| Formula | Space group | Method | Density [g/cm³] | Energy above competing phases [meV/atom] | Cohesive energy [eV/atom] | States at Fermi level [per eV per atom] |
|---|---|---|---|---|---|---|
| CoBeP | Pnma, #62 | DFT (r2SCAN) | 5.57 | 173 | 4.20 | 0.31 |